Computed values

Within r2SCAN+rVV10//rev-vdW-DF2, the dissociation of adsorbed Al(CH3CH(CH2)CH3)F2 into adsorbed Al(CH3CH(CH2)CH3)F and F on Al/Ir-terminated IrAl(110) (remark: this method puts whole depositions too far uphill) is found to have a ΔE_r (each adsorbed species calculated separately) of 0.83 eV.

Within rev-vdW-DF2, CF3* → CF2* + F* on Mo(110) (remark: not checked against measurements) is found to have a ΔE_r (each adsorbed species calculated separately) of -1.00 eV.

CH3I* → CH3* + I* on Ru(0001) was studied in optB88-vdW//rev-vdW-DF2 (remark: not checked against measurements), where its ΔE_r (each adsorbed species calculated separately) equals -1.84 eV.

Within HSE06-D3(BJ)//r2SCAN+rVV10, the etch step *Ga + *OH + HCl(g) → *Ga-Cl + H2O(g) (HCl turning OH into H2O) on GaN(10-10) surface with one OH on every surface Ga atom and one H on every surface N atom (0.99 nm² surface cell) (remark: not checked against measurements) is found to have an energy of reaction for infinitely separated reactants and products of -0.67 eV, a relative energy of the adsorbed product state (separated reactants = 0) of -1.25 eV and a desorption energy of the gas-phase product of 0.58 eV.

Within RPBE//rev-vdW-DF2, CH3C(CH2)NC(CH3)NC(CH2)CH3* decomposition to CH3C(CH2)NC(CH3)NCCH3* + CH2* on an Ni-terminated δ-Ni2Si(100) slab with axes labelled so that b < a < c (remark: not checked against measurements) is found to have a ΔE_r (each adsorbed species calculated separately) of 1.06 eV.

The reaction Ru(dmbd)(CO)2* + H2 → RuH(CO)2(dmbd·H)* (and then RuC8H12O2 leaves to the gas) on Ru(dmbd)(CO)2* on a-TiO2 (4.1 OH per nm²), formed via Ru(dmbd)(CO)3 → Ru(dmbd)(CO)2* + CO (1.46 nm² supercell) was studied in rev-vdW-DF2//r2SCAN+rVV10 (remark: not checked against measurements; one patch of a glass that a learned potential made), where its reaction energy from the separated reactants to the adsorbed products equals -0.40 eV, its reaction energy including product desorption, relative to the separated reactants equals 0.35 eV and its by-product desorption energy equals 0.75 eV.

Within rev-vdW-DF2, HCO* → CO* + H* on the Al-terminated Al3Ti(110) surface (remark: not checked against measurements) is found to have a ΔE_r (each adsorbed species calculated separately) of -0.03 eV.

Within rev-vdW-DF2, the decomposition of chemisorbed or physisorbed C2H2 to surface-bound CHC and H on Al/Co-terminated CoAl(110) (remark: not checked against measurements) is found to have a ΔE_r (each adsorbed species calculated separately) of 0.25 eV.

the elementary step cyclo[CH(SiCl3)CHCHCHCH]* → cyclo[CH(SiCl2)CHCHCHCH]* + Cl* over Si-terminated RhSi(011) (MnP structure, lattice parameters b < a < c) was studied in rev-vdW-DF2 (remark: not checked against measurements), where its ΔE_r (each adsorbed species calculated separately) equals -1.62 eV.

Within rev-vdW-DF2, dissociation of adsorbed CH2N into CH2* and N* on Si-terminated t-MoSi2(112) (tetragonal) (remark: not checked against measurements; the surface itself rearranges) is found to have a ΔE_r (each adsorbed species calculated separately) of -0.51 eV.

the reaction Ti(NH2)Cl2* → TiCl2* + NH2* on N/Ti-terminated TiN(100) was studied in r2SCAN+rVV10//rev-vdW-DF2 (remark: this method puts whole depositions too far uphill), where its ΔE_r (each adsorbed species calculated separately) equals 1.07 eV.

Within r2SCAN+rVV10//rev-vdW-DF2, the reaction CH3CH2CH2CH* → CH3CH2CH2C* + H* on W(110) (remark: not checked against measurements) is found to have a ΔE_r (each adsorbed species calculated separately) of -0.97 eV.